Computed values

Crystal & Symmetry & System & Method & Remark & Result \\
\hline
gaseous Zn(NMe2)2 & - & name: bis(dimethylamido)zinc & B2GP-PLYP-D3(BJ)//ωB97X-D3(BJ) & not checked against measurements & vertical ionization energy 7.64 eV; adiabatic ionization energy 7.36 eV \\
gaseous Ta(OH)4 & - & - & PBE0-D3(BJ) & - & dipole moment 0.03 D; HOMO energy -4.79 eV; calculated HOMO-LUMO gap 3.50 eV; zero-point energy 135.4 kJ/mol; standard entropy at 298 K 387 J/(mol K); harmonic wavenumber of the strongest infrared band 3970 cm-1 \\
Cu & #225 & lead at a substitutional copper site at the extrinsic stacking fault on the (111) plane & RPBE on r²SCAN geometries & not checked against measurements & segregation energy (on the site nearest the fault plane, negative if bound) -0.063 eV \\
ordered PbZr$_{0.5}$Ti$_{0.5}$O$_{3}$ & #160 & F at the O position, 9b site, 1 Ti and 1 Zr neighbors at an average distance of 2.05 Å & hybrid DFT (HSE06) & the host's gap is unsure; this method missed its lab check & transition level above valence band (+1/0) 3.10 eV; transition level below conduction band (+1/0) 0.83 eV \\